Calculated properties

MgFeInO4 (space group R3m) by r2SCAN+U -> highest magnetic moment on any atom 3.84 Bohr magnetons, μ_0M_s 0.00 T, energy change from FM to the most stable non-FM ordering -185 meV per magnetic atom